Computed values

Crystal, Symmetry, Case, Theory, Remark, Result
TiSiC2, P-4m2, "N substituting for C, 1 in 16", N12, doubtful, net spin moment of the cell 0.247 μB; largest spin moment on one atom 0.030 μB
CuRh2O4, Fd-3m, "P substituting for O, 1 in 16", HSE03, -, net spin moment of the cell 3 μB; largest spin moment on one atom 0.703 μB
silver aluminium telluride, I-42d, "iron substituting for aluminum (FeAl), 1 out of 8", DFT (PBEsol), -, net spin moment of the cell 4.925 μB; largest spin moment on one atom 3.329 μB
In2CuAu9, P4/mmm, "cobalt substituting for gold (CoAu) (site 4 of 4), 1 out of 18", DFT (PBEsol), doubtful, net spin moment of the cell 1.41 μB
chalcopyrite silver aluminium sulfide, I-42d, "yttrium substituting for silver (YAg), 1 out of 10", DFT (PBEsol), "doubtful: the moment doesn't fit the electron count, so bands are partly filled on this k-mesh", net spin moment of the cell 1.239 μB; largest spin moment on one atom 0.307 μB
YInO3, P63cm, "Gd substituting for Y (site 2 of 2), 1 in 6", DFT (PBEsol), -, net spin moment of the cell 7 μB; largest spin moment on one atom 6.868 μB
Al6GaAs7, R3, "neutral aluminum monovacancy (VAl) (site 2 of 2), supercell of 56 atoms", DFT (PBEsol), doubtful, net spin moment of the cell 0.310 μB; largest spin moment on one atom 0.067 μB
AlBN2, P-4m2, "neutral nitrogen monovacancy (VN) (next to 2 Al and 2 B), supercell of 32 atoms", DFT (PBEsol), doubtful, net spin moment of the cell 0.499 μB; largest spin moment on one atom 0.084 μB
rocksalt cadmium sulphide, Fm-3m, "gadolinium substituting for cadmium (GdCd), 1 out of 16", optPBE-vdW, doubtful, net spin moment of the cell 6.678 μB; largest spin moment on one atom 6.720 μB
CuK2P, Cmcm, "neutral phosphorus monovacancy (VP), supercell of 32 atoms", DFT (PBEsol), "doubtful: the moment doesn't fit the electron count, so bands are partly filled on this k-mesh", net spin moment of the cell 0.614 μB; largest spin moment on one atom 0.024 μB
thortveitite-type yttrium pyrosilicate, -, "hafnium substituting for yttrium (HfY), 1 out of 6", DFT (PBEsol), -, net spin moment of the cell 0.924 μB; largest spin moment on one atom 0.421 μB
GaTlK2F6, R-3, "sulfur substituting for fluorine (SF), 1 out of 18", r2SCAN+D3(BJ), -, net spin moment of the cell 1 μB; largest spin moment on one atom 0.525 μB
Ga3In4Sb7, Cm, "neutral gallium monovacancy (VGa) (site 1 of 3), supercell of 42 atoms", r2SCAN+rVV10, -, net spin moment of the cell 1.022 μB; largest spin moment on one atom 0.163 μB
normal spinel nickel aluminum oxide, -, "arsenic substituting for aluminum (AsAl), x_As = 25%", HISS, -, net spin moment of the cell 4 μB; largest spin moment on one atom 1.744 μB
CoAuO2, R-3m, "neutral cobalt monovacancy (VCo), supercell of 28 atoms", r2SCAN+rVV10, -, net spin moment of the cell 3 μB; largest spin moment on one atom 0.213 μB
cesium nickel tribromide, P63/mmc, "neutral nickel monovacancy (VNi), supercell of 30 atoms", DFT (PBEsol), -, net spin moment of the cell 8 μB; largest spin moment on one atom 1.261 μB
MnGeCl4, C2/m, "neutral chlorine antisite on the germanium site (ClGe), supercell of 36 atoms", r2SCAN+rVV10, -, net spin moment of the cell 29 μB; largest spin moment on one atom 4.536 μB
HgRb2C4N4, I41/amd, "neutral carbon antisite on the nitrogen site (CN), supercell of 44 atoms", r2SCAN+rVV10, -, net spin moment of the cell 1 μB; largest spin moment on one atom 0.209 μB
GeBi2Se4, R-3m, "Ti substituting for Bi, 1 in 8", rVV10, "doubtful: the moment doesn't fit the electron count, so bands are partly filled on this k-mesh", net spin moment of the cell 0.778 μB; largest spin moment on one atom 0.681 μB
GaCsSe2, C2, "neutral cesium monovacancy (VCs), supercell of 32 atoms", DFT-LDA, doubtful, net spin moment of the cell 0.025 μB; largest spin moment on one atom 0.005 μB
Fe2K6O5, Cm, "neutral potassium monovacancy (VK) (4-fold site), supercell of 26 atoms", r2SCAN meta-GGA, -, net spin moment of the cell 1 μB; largest spin moment on one atom 3.309 μB
Pt14VTa, P4/mmm, "neutral vanadium antisite on the platinum site (site 5 of 5), supercell of 32 atoms", optPBE-vdW, doubtful, net spin moment of the cell 0.843 μB
tetragonal scheelite BVO, -, "tellurium substituting for vanadium (Te_V), 1 out of 4", r2SCAN+D3(BJ)-ATM, -, net spin moment of the cell 1 μB; largest spin moment on one atom 0.204 μB
orthorhombic vanadium(V) oxide, Pmmn, "manganese substituting for vanadium (Mn_V), x_Mn = 25%", r2SCAN+rVV10, -, net spin moment of the cell 2 μB; largest spin moment on one atom 1.676 μB
Al2Fe3Si3, P-1, "selenium substituting for silicon (SeSi) (11-fold site), 1 out of 12", TASK, doubtful, net spin moment of the cell 2 μB; largest spin moment on one atom 1.011 μB
AgCu2PS4, Pmn21, "Zr substituting for Ag, 1 in 4", DFT-LDA, "doubtful: the moment doesn't fit the electron count, so bands are partly filled on this k-mesh", net spin moment of the cell 0.516 μB; largest spin moment on one atom 0.123 μB
Sn3GeSi2N8, R3m, "neutral Si-on-N antisite (next to 1 Ge), 28-atom cell", HSE06 hybrid DFT, doubtful, net spin moment of the cell 1 μB; largest spin moment on one atom 0.176 μB
Sr3Sn2O7, Cmcm, "Cu substituting for Sn, 1 in 4", r2SCAN-L, -, net spin moment of the cell 1 μB; largest spin moment on one atom 0.424 μB
LiNbO3-type lithium tantalate, -, "cobalt substituting for tantalum (CoTa), 1 out of 8", LDA+U, -, net spin moment of the cell 4 μB; largest spin moment on one atom 2.672 μB
M-type lutetium tantalate, C2/c, "cobalt substituting for tantalum (CoTa), 1 out of 4", AK13, -, net spin moment of the cell 2 μB; largest spin moment on one atom 1.065 μB
Cd2RaP2, P-3m1, "germanium substituting for phosphorus (GeP), 1 out of 12", DFT-LDA, "doubtful: the moment doesn't fit the electron count, so bands are partly filled on this k-mesh", net spin moment of the cell 0.530 μB; largest spin moment on one atom 0.059 μB
In3GaAl4P8, P3m1, "Ge substituting for Al (site 2 of 4), 1 in 12", optB88-vdW, doubtful, net spin moment of the cell 0.221 μB; largest spin moment on one atom 0.037 μB